Computed values

Formula; System; Functional; Bader net atomic charge (NAC) of La [e]; Σq_Bader over the ligands [e]; La atom outward displacement [Å]; Shortest La–surface bond length [Å]; Remaining surface coordination of the La atom, ligands excluded
LaCl₃ (101̄0) surface; top La atom (originally bonded to 8 Cl) carrying 2 OH (the surface has 2 Cl fewer), in-plane supercell area: 1.96 nm2; r2SCAN+rVV10; 2.18; -1.44; -0.30; 2.83; 6